crystal & symmetry & case & theory & remark & result \\
\hline
NiSi & Pnma & free-standing 0.84 nm thick (001) film, 12 atomic layers, both faces Si-terminated and cut 0.59 Å above the next Ni layer, with 5.9 N atoms/nm² adsorbed in an ordered layer on the top face, 300 K, current along [100] & DFT-r2SCAN & not checked against measurements; for the clean film: a slightly lower magnetic state may exist & G$_{bal}$/G$_{bal}$,clean along the same crystal direction 0.896 \\
amorphous In-Ga-Zn-O (In:Ga:Zn = 4:2:3) & - & O atom (bonded to 1 In, 2 Ga and 1 Zn; 3.00 Å from the defect) at an O vacancy (charge +2; the missing O was bonded to 1 In, 1 Ga and 1 Zn; nearest metals Zn at 2.0 Å, Ga at 2.5 Å, In at 2.5 Å, Zn at 3.2 Å and Ga at 3.6 Å) & LAK on r2SCAN geometries & such values missed their lab check; a learned potential made the glass & ¹⁷O C_Q -3.03 MHz \\
dissociative attachment process e + GeFCl$_{3}$ → Cl⁻ + GeFCl$_{2}$ in the gas phase & - & - & r2SCAN-D4//ωB97X-D3(BJ) & not checked against measurements & E$_{th}$ (thermochemical, 0 K) 0.20 eV \\
hydrogen-covered (000$\bar{1}$) surface of 4H-SiC & - & reaction SiH4(g) + H* → SiH3* + H2(g) (exchange with a surface group; the molecule's Si atom gives one of its own H atoms to the leaving group, and takes the surface's) at a surface C atom, 0.98 nm² cell & r2SCAN+rVV10 & - & ΔZPE_ads (pre-reaction state) 0.02 eV; ΔZPVE from isolated reactants to isolated products -0.15 eV \\
amorphous ternary oxide containing indium and gallium in a mole ratio of 1 to 1 & - & Ga atom (bonded to 4 O; to 5 O without the defect; 3.52 Å from the defect) at an O vacancy holding one H (charge -1; as H on metal; the missing O was bonded to 2 In and 1 Ga; nearest metals Ga at 1.7 Å, In at 2.3 Å, In at 2.4 Å, Ga at 3.1 Å and In at 3.2 Å) & DFT-r2SCAN & such values missed their lab check; a learned potential made the glass; metals trap two of the electrons, and in HSE06 such forms are almost never as stable as charge +1 & ⁷¹Ga quadrupole coupling C_Q (eQV_zz/h) -18.9 MHz; asymmetry parameter η of the electric field gradient tensor 0.15 \\
splitting of CH$_{3}$CH(CH$_{3}$)NC(CH$_{2}$)NCH(CH$_{3}$)CH$_{3}$* into CH$_{3}$CH(CH$_{3}$)NCCH$_{2}$* and CH$_{3}$CH(CH$_{3}$)N* on the NiSi$_{2}$(111) surface with silicon as the outermost layer & - & - & rev-vdW-DF2 & not checked against measurements & energy change of the surface reaction, each species adsorbed on its own 0.47 eV \\
*Al(CH$_{3}$)ClI → *Al(CH$_{3}$)I + *Cl on Al$_{3}$Ta(110) (Al-terminated) & - & - & r2SCAN+rVV10//rev-vdW-DF2 & the same calculation in rev-vdW-DF2 missed its lab check; no saddle was found on the path; the top lies below the separated reactants or products & forward barrier on the proposed reaction coordinate, measured from the adsorbed reactant 0.40 eV; E$_{max}$ of the proposed path vs. gas-phase reactant -1.83 eV \\
scission of the Si-N bond of Si(NH$_{2}$)$_{3}$-NHSiH$_{3}$ (a Si3N4 model cluster) by H$_{2}$PO$_{4}$⁻ in aqueous solution & - & 3 further explicit waters, etchant at 1 mol/L, associative path & ωB97M-V/C-PCM//B3LYP-D4 & this method missed its lab check & relative Gibbs energy of the pre-reactive complex (25 °C, separated reactants as zero) 17.5 kJ/mol; Gibbs energy of activation Δ‡G for TS1 measured from the isolated reactants (formation of the Si-O bond, 25 °C) 44.9 kJ/mol; ΔG of the first intermediate (adduct) vs. separated reactants at 25 °C -7.8 kJ/mol; relative free energy of the second transition structure (H transfer) at 25 °C, with the sum of the isolated reactants set to zero 6.4 kJ/mol; relative free energy at 25 °C of the adduct formed as the second intermediate, with the sum of the isolated reactants set to zero 8.3 kJ/mol; Gibbs free energy of TS3 (Si-N bond cleavage) relative to the separated reactants at 25 °C 22.9 kJ/mol \\
amorphous In-Ga-Zn-O (In:Ga:Zn = 3:1:2) & - & Ga atom (with a share of the trapped electrons; neighbours O at 1.85, 1.88 and 1.91 Å; nearest metal Zn at 2.72 Å; 1.71 Å from the defect) at an O vacancy (charge 0; the missing O was bonded to 1 In, 1 Ga and 2 Zn; nearest metals Ga at 1.7 Å, Zn at 1.8 Å, Zn at 1.9 Å, In at 2.6 Å and Ga at 3.3 Å) & LAK on r2SCAN geometries & such values missed their lab check; a learned potential made the glass & ⁷¹Ga quadrupole coupling C_Q (eQV_zz/h) 11.4 MHz; asymmetry parameter η of the electric field gradient tensor 0.50 \\
zircon (ZrSiO$_{4}$) & - & v$_{\mathrm{Zr}}$ defect, charge -3, spin 1/2, about Cs symmetry, nucleus: Si with 4 O at 1.60 to 1.69 Å, 1.69 Å from the atom with the most spin & DFT-HSE06 & this charge is never the stable one; the state is in doubt & atomic spin population (Voronoi partitioning) -0.005 electrons; s-orbital spin population in the atom's PAW sphere -0.004 electrons; l = 1 component of the spin population in the atom's PAW sphere -0.009 electrons; atomic d spin population ρ$_{d}$ (PAW sphere) 0.002 electrons \\
a-InGaZnO$_{4}$ & - & O atom (bonded to 3 In; 3.29 Å from the defect) at an O vacancy (charge 0; the missing O was bonded to 1 In and 3 Ga; nearest metals Ga at 1.8 Å, Ga at 2.3 Å, Ga at 2.3 Å, In at 2.4 Å and Ga at 3.6 Å) & DFT-r2SCAN & such values missed their lab check; a learned potential made the glass; it may ionize in a larger cell & ¹⁷O C_Q 4.23 MHz; asymmetry parameter η of the electric field gradient tensor 0.50 \\
Pca2_1 Hf$_{0.5}$Zr$_{0.5}$O$_{2}$ (110) slab in vacuum (8 cation layers) & - & polar axis c, Hf and Zr in alternate planes, with 3 × (O added as a peroxide) on each face per 37 Å² cell & r2SCAN+rVV10 & not checked against measurements & mean d(M–O_3c) on the lower-E$_{vac}$ face 2.07 Å; mean Bader charge on O atoms coordinated by 3 cations on the lower-vacuum-level face -1.31 e; mean bond length of peroxide O bound to 1 cation (at the face with the lower vacuum level) 2.03 Å; mean Bader charge of peroxide O bound to 1 cation (at the face with the lower vacuum level) -0.52 e; mean bond length of peroxide O bound to 2 cations (at the face with the lower vacuum level) 2.21 Å; mean Bader charge of peroxide O bound to 2 cations (at the face with the lower vacuum level) -0.67 e \\